Simulation summary

Formula  Symmetry  Case  Theory  Result
Ba2Pd4AuGe3  P-4m2  Zn substituting for Au, 1 in 4  optPBE-vdW  density of states within about 0.4 eV of the Fermi energy 0.530 states/eV per atom
Pr2Pt2In  P4/mbm, no. 127  -  PET-OMat-S (machine-learned potential)  lowest optical-branch frequency at the BZ center (negative for an imaginary mode) 40.01 cm-1